DFT results

Compound & System & Theory & Remark & C_Q(¹⁷O) [MHz] \\
\hline
InGaZnO4 (amorphous, low density, 5.53 g/cm³) & O atom (bonded to 1 In, 1 Ga and 1 Zn; 2.95 Å from the defect) at interstitial H (charge -1; as H on metal; nearest metals Ga at 1.6 Å, In at 2.5 Å, In at 2.5 Å, Zn at 2.6 Å and Ga at 2.6 Å) & HSE06 on r2SCAN geometries & such values missed their lab check; a learned potential made the glass; usually not the lowest form at this charge & 6.13 \\